crystal  symmetry  system  method  remark  overall reaction energy per atom removed [eV]
amorphous ZrF4  -  reaction Zr* + 4 F* + 2 Zn(C2H5)2(g) → Zr vacancy + ZrF2(C2H5)2(g) + 2 ZnF(C2H5)(g) at a top Zr atom (originally bonded to 6 F), 1.39 nm² cell  RPBE//r²SCAN+rVV10  r2SCAN+rVV10 missed its lab check on which materials etch; one site of one small amorphous model  3.86
(11-20) face of alpha-AlF3  -  reaction Al* + 3 F* + 3 Ga(NMe2)3(g) → Al vacancy + Al(NMe2)3(g) + 3 GaF(NMe2)2(g) at a top Al atom (originally bonded to 5 F), 1.39 nm² cell  HSE06-D3(BJ)//r²SCAN+rVV10  r2SCAN+rVV10 missed its lab check on which materials etch  4.84
bulk SnF4  I4/mmm  etch reaction SnF4(s) + en(g) → SnF4(en)(g) (en = ethylenediamine)  r²SCAN+rVV10  -  -0.35
ScF3(100) at its fivefold site  -  reaction Sc* + 3 F* + 3 Htfac(g) → Sc vacancy + Sc(tfac)3(g) + 3 HF(g) (tfac = trifluoroacetylacetonate) at a top Sc atom (originally bonded to 5 F), 1.62 nm² cell  rev-vdW-DF2//r²SCAN+rVV10  r2SCAN+rVV10 missed its lab check on which materials etch; includes a rearrangement of the surface; the vacancy's form may be peculiar to r2SCAN+rVV10  3.93
F-terminated m-HfO2(-111) (18.3 F nm⁻²)  -  reaction Hf* + 4 F* + CH3OH(g) → Hf vacancy + HfF3(OCH3)(g) + HF(g) at a top Hf atom (originally bonded to 6 F; already out on the surface, 6.3 Å from its lattice site), in a rebuilt form of the surface, 1.31 nm² cell  ωB97M-V//r²SCAN+rVV10  r2SCAN+rVV10 missed its lab check on which materials etch; the surface has many rebuilt forms, and lower ones may exist; the surface is metastable, as it has a lower form  2.92
sixfold-coordinated site on GaF3(01-12)  -  reaction Ga* + 3 F* + 3 Hacac(g) → Ga vacancy + Ga(acac)3(g) + 3 HF(g) at a top Ga atom (originally bonded to 6 F), 2.01 nm² cell  HSE06-D3(BJ)//r²SCAN+rVV10  r2SCAN+rVV10 missed its lab check on which materials etch  2.95